Computed values

Compound, Space group, System, Method, Result
trigonal VSnS2Se2, "P-3m1, No. 164", "indium replacing tin (In(Sn)), 1 out of 4", r2SCAN, density of states within about 0.4 eV of the Fermi energy 0.473 states/eV per atom; spin polarization near the Fermi level 52.93 %; M_tot per cell 3.611 Bohr magnetons; maximum site-projected spin moment 1.332 Bohr magnetons
Y4BSeS2, Cmmm, -, PBEsol, E_form -1.69 eV per atom